compound; space group; functional; remark; formation enthalpy [eV/atom]
PrSeF; P4/nmm, #129; mBEEF; doubtful: it includes the strain energy of another functional's geometry; -3.09